Calculated properties

According to r2SCAN+rVV10, the band of the skeletal bend at N bonded to two C and Hf (mixed with the skeletal bend at Hf bonded to N and four O; one mode per cell) at the reacting site before the step O-Hf(NEtMe)(OH)2* + H2O → O-Hf(OH)3* + HNEtMe (earlier: Hf(NEtMe)4 binds at O-H and loses NEtMe as HNEtMe, then H2O replaces the grafted group's NEtMe with OH, releasing HNEtMe (twice)) on α-cristobalite SiO2(101) with 4.9 single silanols per nm² (1.6 nm² cell) has a weight of the assigned motion in the band of 41 %. According to r2SCAN+rVV10, the band of the bend of OH bonded to Ga (mixed with the Mo-O stretch of OH bonded to Mo; one mode per cell) at the reacting site after the step O-MoO2Cl* + H2O → O-MoO2(OH)* + HCl (earlier: MoO2Cl2 binds at O-H and loses Cl as HCl) on a-InGaZnO4 terminated by OH at an areal density of 6.9 nm⁻² (lateral cell size 1.2 nm²) (remark: one small patch, and a learned potential made the glass; the product may have lower forms) has a weight of the assigned motion in the band of 39 %. According to r2SCAN+rVV10, the band of the skeletal bend at C bonded to O and Ru (mixed with the skeletal bend at Ru bonded to three Al and six C; symmetric Ru-C stretch of C bonded to O and Ru; the 2nd highest in wavenumber of 3 such; 2 modes per cell) at the reacting site after the step Ru(dmbd)(CO)3 → Ru(dmbd)(CO)2* + CO* (dmbd = 2,3-dimethylbutadiene) on bare Al(111) (1.1 nm² cell) (remark: the product may have lower forms) has a weight of the assigned motion in the band of 39 %. At the r2SCAN+rVV10 level, the band of the bend of CH bonded to two C and Ru (mixed with the C-C stretch of CH bonded to two C and Ru; the highest in wavenumber of 6 such; 2 modes per cell) at the reacting site after the step RuCp2 → Ru(C5H5)* + C5H5* on Ir(111) with fcc-site O at one-quarter-monolayer coverage in a (2×2) arrangement (lateral cell size 1.0 nm²) (remark: the product may have lower forms) shows a weight of the assigned motion in the band of 58 %. According to r2SCAN+rVV10, the band of the skeletal bend at C bonded to Mo and O (mixed with the skeletal bend at Mo bonded to five C and O; skeletal bend at O bonded to C and Hf; the highest in wavenumber of 4 such; 2 modes per cell) at the reacting site after the step Mo(CO)6 → Mo(CO)5* + CO on hydroxylated (-111)-oriented monoclinic HfO2 surface with 2.3 × 10¹⁴ terminal and 2.3 × 10¹⁴ bridging OH per cm² (lateral cell size 1.3 nm²) (remark: the product may have lower forms) has a weight of the assigned motion in the band of 41 %. According to r2SCAN+rVV10, the band of the rock of CH3 bonded to C (mixed with the rock of CH2 bonded to C and N; the 2nd highest in wavenumber of 3 such; one mode per cell) at the reacting site after the step Ge-H* + Hf(NEtMe)4 → Ge-Hf(NEtMe)3* + HNEtMe on Ge(100)-(2×1), with one H on each dimer atom (1.3 nm² cell) (remark: the product may have lower forms) has a weight of the assigned motion in the band of 46 %. At the r2SCAN+rVV10 level, the band of the antisymmetric deformation of CH3 bonded to Mo and Si (mixed with the umbrella of CH3 bonded to Mo and Si; the lower in wavenumber of 2 such; one mode per cell) at the reacting site after the step SiMe3(NMe2) → SiMe3* + NMe2* on adsorbate-free Mo(110) (lateral cell size 1.1 nm²) (remark: the product may have lower forms) shows a weight of the assigned motion in the band of 67 %. According to r2SCAN+rVV10, the band of the symmetric B-Cl stretch of Cl bonded to B (mixed with the motion of the slab's own bonds; Si-B stretch of B bonded to two Cl and Si; one mode per cell) at the reacting site after the step BCl3(g) → BCl2* + Cl* (at the two atoms of one dimer (bare Si and bare Si)) on otherwise H-passivated Si(001)-(2×1) surface (lateral cell size 2.4 nm²) (remark: the product may have lower forms) has a weight of the assigned motion in the band of 37 %. According to r2SCAN+rVV10, the band of the Si-N stretch of NH2 bonded to Hf and Si (4 modes per cell) at the reacting site after the step N-HfCl3* + NH3 → N-HfCl2(NH2)* + HCl (earlier: HfCl4 binds at N-H and loses Cl as HCl) on β-Si3N4(0001) (NH2: 6.0 nm⁻², NH: 6.0 nm⁻²) (lateral cell size 1.5 nm²) (remark: the product may have lower forms; less sure, as it couples to atoms that were held) has a weight of the assigned motion in the band of 55 %. At the r2SCAN+rVV10 level, the band of the bend of CH bonded to two C and Ru (mixed with the C-C stretch of CH bonded to two C and Ru; the 2nd highest in wavenumber of 5 such; 2 modes per cell) at the reacting site after the step O-H* + Ru(EtCp)2 → O-Ru(EtCp)* + EtCpH on hydroxylated (0001) surface of α-Al2O3 at a bridging OH coverage of 15.3 nm⁻² (lateral cell size 1.4 nm²) (remark: the product may have lower forms) shows a weight of the assigned motion in the band of 46 %.